Computed values

Q: What does PBEsol on HSE06 geometries give for the As–F complex (As_Si–F_i) in diamond cubic Si (charge +1, spin 1/2, about Cs symmetry, nucleus: Si with 4 Si at 2.34 to 2.36 Å, 5.51 Å from the atom with the most spin, mean of 2 alike) (remark: this charge is never the stable one; probably depends on the cell's size; the isotropic part lacks core polarization)?
A: The isotropic ²⁹Si hyperfine coupling a is -24.2 MHz and the axial ²⁹Si hyperfine coupling b (A∥ = a + 2b) is -0.89 MHz.